Task: estimate the r2SCAN+rVV10 result for a gain peak (mostly the O-H stretch of weakly hydrogen-bonded OH bonded to Si; the lower in wavenumber of 2 such) in the infrared difference spectrum (after less before, reacting groups only, field normal to the surface, 20 cm-1 line width) of the step La-O-H* + HfCl4 → La-O-HfCl3* + HCl (earlier: LaCp3 binds at O-H and loses Cp as CpH, then H2O replaces the grafted group's Cp with OH, releasing CpH (twice)) on Q³ α-cristobalite SiO2(101) surface (4.9 SiOH nm⁻²) (1.6 nm² cell) (remark: not checked against measurements; other bonds also changed, which the equation doesn't show; the product may have lower forms).
Answer: infrared intensity gained (per cell, as that of one line of the same height) 96 km/mol